First-principles data

| compound | symmetry | system | method | remark | result |
|---|---|---|---|---|---|
| the aqueous cleavage of the Si-O bond of Si(CH3)(OH)2-OSiH3 (a cluster model of a low-k organosilicate) by HO2⁻ (keeping its O-O bond) | - | 3 further explicit waters, etchant at 1 mol/L, associative path | LC-ωPBE-D3(BJ)/SMD//B3LYP-D4 | this method missed its lab check | Gibbs energy of the reactant complex relative to the separated reactants (25 °C) -8.9 kJ/mol; Gibbs energy of the first transition state relative to the separated reactants (Si-O forms, 25 °C) 36.2 kJ/mol; Gibbs energy of the intermediate relative to the separated reactants (adduct, 25 °C) 25.8 kJ/mol; Gibbs energy of the second transition state relative to the separated reactants (Si-O breaks, 25 °C) 56.9 kJ/mol; Gibbs energy of the product complex relative to the separated reactants (25 °C) 11.7 kJ/mol |
| third transition state in the aqueous cleavage of the Si-N bond of Si(NHSiH3)2(NH2)-NH2 (a cluster model of silicon nitride) by acid hydrolysis with H3O⁺ | - | 3 further explicit waters, etchant at 1 mol/L, associative path; at this point: 2 H transfers | B3LYP-D4/C-PCM | - | Si-N distance (bond to the leaving group) 1.770 Å; magnitude of the imaginary frequency 98 cm-1 |
| clean Pd(110) | - | recoil ejection of Pd from the surface, one recoil event of 5.061 eV, momentum normal to the surface and toward the vacuum, outermost Pd held to the surface by 7 Pd–Pd bonds, 0.86 nm² cell at 0 K | r2SCAN molecular dynamics | - | gain in potential energy (at 196.98 fs) 4.46 eV; gain in potential energy (at 250.98 fs) 4.51 eV |
| gas-phase reaction e + GeF2I2 → GeF2I + I⁺ + 2e | - | - | r2SCAN-D4//ωB97X-D3(BJ) | not checked against measurements | thermochemical threshold energy at 0 K 12.85 eV |
| monoclinic HfZrO4 | Pc, No. 7 | point defect Y_Hf, μ_tot(q = 0) = 1 μB, μ_tot(q = -1) = 0 μB | HISS | the same atoms are lower as another defect; such values missed their lab check | effective phonon energy (charge 0, along the 0/-1 configuration coordinate) 28 meV; relaxation energy (charge -1, from the geometry of charge 0) 1.43 eV; Huang Rhys factor (charge -1, from the geometry of charge 0) 42; effective phonon energy (charge -1, along the 0/-1 configuration coordinate) 30 meV; emission width at 0 K (electron capture at charge 0) 0.56 eV |
| ZrO2 (polar orthorhombic, Pca2_1) co-doped with Y on 6.25% and Ge on 3.12% of cation sites, with charge-compensating vacancies on 1.56% of the O sublattice | - | cell and ions relaxed to zero stress, single Zr29Y2GeO63 SQS cell | r2SCAN+rVV10 | - | effective coordination number of O 3.2; mean bond length of O 2.125 Å |
| SiOCH model surface of methylated a-SiO2 (2.8 Si-CH3/nm², 1.4 OH/nm²) | - | reaction Ru(tmm)(CO)3 → Ru(tmm)(CO)2* + CO (Ru(tmm)(CO)3 = tricarbonyl(trimethylenemethane)ruthenium) at a full inhibitor layer of HCOOH (bound by HCOOH + OH* → CHO2* + H2O; 1.4 per nm²), less one molecule per cell,, 1.45 nm² supercell, gas pressure 10 Pa | transition-state theory on optB88-vdW//r2SCAN+rVV10 | not checked against measurements; one patch of a glass that a learned potential made; the slab may have a lower form; with estimated vibrations | Arrhenius activation energy of desorption of the gaseous product (250 °C) 0.28 eV; log10 of the rate constant of desorption of the gaseous product in s⁻¹ (250 °C) 11.3 |
| monoclinic (P21/c) ZrO2 with Sr on 6.25% of the cation sites and Mo on 6.25% of the cation sites | - | stress-free, one quasi-random Zr28Sr2Mo2O64 cell | PBEsol | not checked against measurements | mean optical permittivity 5.52 |
| o-HfO2 (Pca2₁, polar) | - | (111) film, +2% epitaxial strain | LDA | not checked against measurements | lattice constant a 5.229 Å; lattice constant b 5.018 Å; lattice constant c 5.029 Å |
| polar orthorhombic (Pca21) ZrO2 with Y on 12.5% of the cation sites and F on 6.25% of the anion sites | - | stress-free, one quasi-random Zr28Y4O60F4 cell | PBEsol | not checked against measurements | mean optical permittivity 5.21 |
| tetragonal Al3Hf | I4/mmm, No. 139 | V_Al-V_Hf divacancy, TiAl3 prototype, Pearson symbol tI8 | PBEsol + transition-state theory with r2SCAN vibrations | the same calculation in r2SCAN missed its lab check on diffusion in compounds | log10 of the defect's own diffusion coefficient in cm²/s at 300 °C (in the basal plane) -14.1 |
| Ir(111) with 1.0 F/nm² on the terrace | - | etch step *IrF2 + *F → IrF3(g) (the Ir is an adatom, and takes F from the terrace), 1.02 nm^2 surface supercell | rev-vdW-DF2//r2SCAN+rVV10 | not checked against measurements; a higher saddle may lie on the way; a structure isn't fully relaxed; the open-shell product is less sure; the saddle may be that of another motion | overall barrier (largest rise from any state to a later one, desorption included) 4.01 eV |